Calculations on LuGaSe2 (lutetium gallium selenide) (R-3m) with DFT (r2SCAN) yield a hole effective mass m_h* harmonically averaged over directions of 0.203 m₀.
Calculations on KLiTe (P63/mmc) with DFT (LDA) yield a hole effective mass m_h* harmonically averaged over directions of 0.518 m₀, a Voigt–Reuss–Hill shear modulus of 15.89 GPa, a VRH-averaged elastic modulus E of 38.61 GPa, a c11 of 55.15 GPa and a c12 of 14.71 GPa.
Calculations on Ba2Bi2O2Se3 (C2/m) with HLE16 (remark: doubtful) yield a hole effective mass m_h* harmonically averaged over directions of 0.627 m₀.
With DFT (r2SCAN), we obtain for BiInSe3 (bismuth indium selenide) (P21/m) a hole effective mass m_h* harmonically averaged over directions of 0.542 m₀ and a highest Γ-point phonon frequency of the simulation cell of 198.6 cm-1.
Calculations on Y4Te3Se4 (C2/m) with DFT (PBEsol) (remark: doubtful) yield a hole effective mass m_h* harmonically averaged over directions of 0.328 m₀.
Calculations on Ti2Pt2TlSb (I-42d) with DFT (r2SCAN) yield a hole effective mass m_h* harmonically averaged over directions of 0.658 m₀.
Calculations on Pb2AlTaO6 (lead aluminum tantalum oxide) (P4/mmm) with HLE17 yield a hole effective mass m_h* harmonically averaged over directions of 0.630 m₀.
Calculations on In2CrN3 (indium chromium nitride) (C2/m) with DFT (PBEsol) (remark: doubtful: the gap is so narrow that the bands may be inverted) yield a hole effective mass m_h* harmonically averaged over directions of 0.863 m₀.
With DFT (r2SCAN), we obtain for Mg2Zn3Se3Te2 (Cm) (remark: doubtful) a hole effective mass m_h* harmonically averaged over directions of 0.368 m₀.
Calculations on NaGaSe2 (sodium gallium selenide) (P-3m1) with DFT (PBEsol) yield a hole effective mass m_h* harmonically averaged over directions of 0.434 m₀, a Voigt–Reuss–Hill shear modulus of 23.55 GPa, a VRH-averaged elastic modulus E of 60.65 GPa, a c11 of 96.69 GPa and a c12 of 40.14 GPa.
Calculations on Mg2Cd2ZnTe5 (magnesium cadmium zinc telluride) (R3m) with DFT (LDA) yield a hole effective mass m_h* harmonically averaged over directions of 0.219 m₀.
With MS2, we obtain for RbLaF4 (rubidium lanthanum fluoride) (P4/mmm) (remark: doubtful) a hole effective mass m_h* harmonically averaged over directions of 2.829 m₀.
Calculations on OsRuP4 (osmium ruthenium phosphide) (P2/m) with OFR2 yield a hole effective mass m_h* harmonically averaged over directions of 0.393 m₀.
With DFT (PBEsol), we obtain for MgZnGeSeS3 (P1) a hole effective mass m_h* harmonically averaged over directions of 0.459 m₀, a Voigt–Reuss–Hill shear modulus of 22.06 GPa, a VRH-averaged elastic modulus E of 55.84 GPa, a highest Γ-point phonon frequency of the simulation cell of 374.2 cm-1, an excess enthalpy over a mechanical mixture of I-4 MgZnGeS4 and I-4 MgZnGeSe4 of 2.460 meV/atom and a Poisson's ratio (Voigt–Reuss–Hill average) of 0.266.
Calculations on Ag2PbGeS2Se2 (C2) with DFT (r2SCAN) yield a hole effective mass m_h* harmonically averaged over directions of 0.583 m₀, a Voigt–Reuss–Hill shear modulus of 12.92 GPa, a VRH-averaged elastic modulus E of 34.60 GPa, a Poisson's ratio (Voigt–Reuss–Hill average) of 0.339 and a longitudinal sound velocity v_l (polycrystalline) of 2.959 km s⁻¹.
With mBJ, we obtain for Cs2AgRhF6 (cesium silver rhodium fluoride) (Fm-3m) a hole effective mass m_h* harmonically averaged over directions of 1.984 m₀.
With SOGGA11, we obtain for K3AuS2 (potassium gold sulfide) (R-3c) (remark: doubtful) a hole effective mass m_h* harmonically averaged over directions of 5.990 m₀.
With DFT (r2SCAN), we obtain for Cs2Ag2ThS4 (cesium silver thorium sulfide) (C2/m) (remark: doubtful) a hole effective mass m_h* harmonically averaged over directions of 1.036 m₀.
Calculations on Y2Sc2GaN5 (yttrium scandium gallium nitride) (Immm) with DFT (r2SCAN) yield a hole effective mass m_h* harmonically averaged over directions of 0.416 m₀.
With r2SCAN+rVV10, we obtain for Cs2SrZnBr6 (cesium strontium zinc bromide) (Fm-3m) (remark: doubtful) a hole effective mass m_h* harmonically averaged over directions of 1.305 m₀.
With r2SCAN+D3(BJ)-ATM, we obtain for K2LiScI3Br3 (Cm) (remark: doubtful) a hole effective mass m_h* harmonically averaged over directions of 1.324 m₀.
Calculations on Ag2TlBiI4Br2 (P1) with DFT (r2SCAN) (remark: doubtful) yield a hole effective mass m_h* harmonically averaged over directions of 1.504 m₀.
Calculations on Rb2NaLi3H6 (rubidium sodium lithium hydride) (C2) with WC yield a hole effective mass m_h* harmonically averaged over directions of 0.603 m₀.
With DFT (PBEsol), we obtain for BeCdSnSiP4 (I-4) a hole effective mass m_h* harmonically averaged over directions of 0.235 m₀, a Voigt–Reuss–Hill shear modulus of 42.74 GPa, a VRH-averaged elastic modulus E of 108.6 GPa, a c11 of 116.2 GPa, a c12 of 57.86 GPa and a c13 of 59.64 GPa.
With HSEsol, we obtain for LiCuGa2SeS3 (P1) a hole effective mass m_h* harmonically averaged over directions of 0.547 m₀, a Voigt–Reuss–Hill shear modulus of 29.82 GPa, a VRH-averaged elastic modulus E of 77.51 GPa, a highest Γ-point phonon frequency of the simulation cell of 410.6 cm-1, an excess enthalpy over a mechanical mixture of I-4 LiCuGa2Se4 and I-4 LiCuGa2S4 of 3.873 meV/atom and a Poisson's ratio (Voigt–Reuss–Hill average) of 0.300.
Calculations on Zn2Sn2GeO8 (C2) with DFT (r2SCAN) (remark: doubtful) yield a hole effective mass m_h* harmonically averaged over directions of 1.784 m₀.
Calculations on MoWSe2Te2 (P-6m2) with r2SCAN+rVV10 (remark: doubtful) yield a hole effective mass m_h* harmonically averaged over directions of 0.964 m₀.
Calculations on InGaAlN3 (indium gallium aluminum nitride) (Cm) with DFT (r2SCAN) (remark: doubtful) yield a hole effective mass m_h* harmonically averaged over directions of 0.458 m₀.
Calculations on Cs2MgBrClI2 (Immm) with DFT (LDA) (remark: doubtful) yield a hole effective mass m_h* harmonically averaged over directions of 0.877 m₀.
With r2SCAN+D3(BJ), we obtain for Li3AsO4 (I-42m) (remark: doubtful) a hole effective mass m_h* harmonically averaged over directions of 6.902 m₀.
Calculations on K2RbScI6 (potassium rubidium scandium iodide) (R3) with DFT (r2SCAN) (remark: doubtful) yield a hole effective mass m_h* harmonically averaged over directions of 7.745 m₀.
With hybrid DFT (HSE06), we obtain for Na2SrGeCl6 (R3) (remark: doubtful) a hole effective mass m_h* harmonically averaged over directions of 3.375 m₀.